DFT results

r2SCAN run on Pt5Ag6, (100) film, about 9 Å thick ({211} on the underlying cubic axes), with Au for the outermost Pt finished: DOS near E_F (about ±0.2 eV) = 0.401 states/eV per atom
PET-OMat-S (machine-learned potential) run on SnGe4O9 (No. 5), Sn(i) (q = 0), 28 atoms per supercell, pure elements as reference finished: energy of formation = 0.87 eV
HSE06 run on HfTi2N3 (No. 129), V(N) (q = 0) (next to 1 Hf and 5 Ti), 48 atoms per supercell, pure elements as reference (remark: doubtful: it includes the strain energy of another functional's geometry) finished: energy of formation = 2.88 eV
HSE06 run on KNaMg2Bi2 (No. 99), V(Mg) (q = 0), supercell of 24 atoms (remark: doubtful) finished: total magnetization of the cell = 0.000 μB
r2SCAN+rVV10 run on K2Ag2ZrTe4 (C222), Nb substituting for Zr, 1 in 4 finished: total magnetization of the cell = 1 μB, largest on-site spin moment = 0.723 μB
r2SCAN run on Mg2Pt2ZnIn (No. 115) finished: atomic volume = 19.8 Å^3/atom
PBEsol run on NbSeI(110) slab (No. 216), 9.4-Å-thick slab finished: workfunction = 4.81 eV
HISS run on NiAs-type IrSn finished: DOS near E_F (about ±0.4 eV) = 0.273 states/eV per atom
MACE-MPA-0 (machine-learned potential) run on MgPbSe2(11-20) slab (No. 160), 8.0-Å-thick slab finished: specific surface energy = 0.27 J/m2
PBEsol run on Zr3Co2In3 (No. 157), N(i) (q = 0), 24 atoms per supercell, pure elements as reference finished: energy of formation = -1.74 eV
HSE06 run on InGa5NP4As (No. 146) finished: formation energy per atom = -0.38 eV per atom
BEEF-vdW run on ZrTi7C4 (No. 6), V(C) (q = 0) (site 1 of 3), 36 atoms per supercell, pure elements as reference (remark: doubtful: it includes the strain energy of another functional's geometry) finished: energy of formation = 2.65 eV
PBEsol run on lithium hexatitanate (No. 12), Sn(Ti) (site 2 of 3), site fraction 1/12 finished: energy of substitution = 4.85 eV
PBEsol run on Zr5Sn3S (No. 193), Sn(i) (q = 0), supercell of 36 atoms (remark: doubtful: the average over energy may be far from the value at the Fermi level itself, and can even change the other way) finished: DOS near E_F (about ±0.4 eV) = 0.483 states/eV per atom
TM run on Ir7Cu (No. 225), Li(Cu), site fraction 1/4 finished: DOS near E_F (about ±0.4 eV) = 1.085 states/eV per atom
rVV10 run on NbSeBr3 (No. 13), Nb(i) (q = 0), 40 atoms per supercell, pure elements as reference finished: energy of formation = 0.71 eV